With r²SCAN+rVV10, we obtain for SrYCuTe2S in Cmcm an electron effective mass for density of states calculations of 0.50 m₀, a conduction band effective density of states N_c at room temperature of 8.8e+18 cm^-3, an E_CB2 − E_CB1 of 0.54 eV, a hole effective mass of 0.54 m₀, a m_dh* of 0.81 m₀ and an effective density of states in the valence band at room temperature of 1.8e+19 cm^-3.
Calculations on Ca3MgS4 in P4/mmm with DFT-r2SCAN yield an electron effective mass for density of states calculations of 0.77 m₀, a conduction band effective density of states N_c at room temperature of 1.7e+19 cm^-3, an E_CB2 − E_CB1 of 0.56 eV, a hole effective mass of 0.98 m₀, a m_dh* of 1.5 m₀ and an effective density of states in the valence band at room temperature of 4.7e+19 cm^-3.
Calculations on C11H12ClN3S2 in P-1 with r²SCAN+rVV10 yield an electron effective mass for density of states calculations of 6.6 m₀, a conduction band effective density of states N_c at room temperature of 4.2e+20 cm^-3, an E_CB2 − E_CB1 of 0.08 eV, a hole effective mass of 2.6 m₀, a m_dh* of 4.3 m₀ and an effective density of states in the valence band at room temperature of 2.2e+20 cm^-3.
With DFT-r2SCAN, we obtain for Tl2ThTeO6 in Fm-3m an electron effective mass for density of states calculations of 0.94 m₀, a conduction band effective density of states N_c at room temperature of 2.3e+19 cm^-3, an E_CB2 − E_CB1 of 1.21 eV, a hole effective mass of 0.66 m₀, a m_dh* of 1.9 m₀ and an effective density of states in the valence band at room temperature of 6.5e+19 cm^-3.